Calculated properties

At the r2SCAN meta-GGA level, AlF3 (P21/m) shows a rigidity modulus of 54 GPa and a Young's modulus of 116 GPa.
At the r2SCAN meta-GGA level, Gd2Cr3O12 (Fddd) shows a rigidity modulus of 29 GPa and a Young's modulus of 76 GPa.
At the r2SCAN meta-GGA level, Rb3As2Cl9 (P63/mmc) shows a rigidity modulus of 6 GPa and a Young's modulus of 16 GPa.
According to r2SCAN meta-GGA, Cu2MgO4 (I41/a) has a rigidity modulus of 71 GPa and a Young's modulus of 183 GPa.
According to r2SCAN meta-GGA, Fe2TaSi (Fm-3m) has a rigidity modulus of 116 GPa and a Young's modulus of 295 GPa.
At the r2SCAN+rVV10 level, WSiO5 (I4/m) shows a rigidity modulus of 39 GPa and a Young's modulus of 100 GPa.
At the r2SCAN meta-GGA level, Mn6In2O9 (P-31m) shows a rigidity modulus of 54 GPa and a Young's modulus of 143 GPa.
According to r2SCAN meta-GGA, CsThRu4As4 (P4/mmm) has a rigidity modulus of 41 GPa and a Young's modulus of 104 GPa.
According to r2SCAN+rVV10, SrMgSi2S6 (I4/mcm) has a rigidity modulus of 21 GPa and a Young's modulus of 53 GPa.
According to r2SCAN+rVV10, La3RhC4 (C2/m) has a rigidity modulus of 32 GPa and a Young's modulus of 86 GPa.
At the DFT (PBEsol) level, Ce2Ta2C3 (C2/m) shows a rigidity modulus of 124 GPa and a Young's modulus of 305 GPa.
According to r2SCAN+rVV10, RbKF2 (P63/mmc) has a rigidity modulus of 16 GPa and a Young's modulus of 42 GPa.